DFT results

At the r2SCAN+rVV10 level, HfCp(NMe2)3 adsorbed on fluorinated anatase TiO2(101), with 5.2 terminal F and 5.2 bridging F per nm² (undissociated, 0.86 molecules/nm²) (remark: not checked against measurements; the gap nearly closes, so it's sensitive to the cell and method) shows an adsorption energy (negative if bound) of -1.71 eV.

At the r2SCAN + harmonic transition-state theory level, a Ga dangling bond (backed by two As and one O) near the interface of Al2O3 on cation-terminated In0.5Ga0.5As(001) (0.5 Å into the In0.5Ga0.5As from interface 2, the lower cation-terminated (001) face of In0.5Ga0.5As against Al2O3, total charge -1, reaction: Ga-H → H in one of that atom's back bonds) (remark: one path at one site in one model; the bonds that change differ from those named; only H's modes are counted; no tunnelling; not checked against measurements) shows a H/D KIE for the forward step at 125 °C of 2.2, a H/D KIE for the forward step at 400 °C of 1.7, a reverse-rate isotope ratio, H over D, at T = 125 °C of 2.3 and a reverse-rate isotope ratio, H over D, at T = 400 °C of 1.8.